DFT results

IrRhPd intermetallic in P3̄m1, (101̄1) face, 9.2 Å film | TM | electronic DOS in a window of about ±0.2 eV centered on the Fermi energy: 1.446 states/eV per atom
YZr2Zn in P4mm, (110) surface, 9.3 Å film | r2SCAN | surface formation energy: 1.31 J/m2
(001) scheelite-type KTcO₄ surface in I4₁/a, 6.3 Å film | r2SCAN | surface formation energy: 0.20 J/m2
AgSnSiGeTe₄ in P2/m | r2SCAN | mean Si–neighbor distance (6 nearest neighbors): 2.880 Å